First-principles data

According to PET-MAD-S 1.6 (machine-learned potential), LiVSe3 (space group #8) has a bulk modulus of 17 GPa.
At the PET-OMat-S+D3(BJ) (machine-learned potential) level, BaCdPH (space group #186) shows a bulk modulus of 47 GPa.